Simulation summary

With r²SCAN, we obtain for NaBeB3O6 in C222_1 a crystal density of 2.20 g cm⁻³ and a crystal binding energy relative to isolated atoms of 6.24 eV/atom.

With r2SCAN+rVV10, we obtain for In3Bi in Pm-3m a cell volume per atom of 28 Å3/atom.

Calculations on rhombohedral KNbO3 with HSE yield a theoretical direct band gap of 4.62 eV.

Calculations on ZrPt8Be4 in I4/mmm with r²SCAN yield a cell volume per atom of 14 Å3/atom.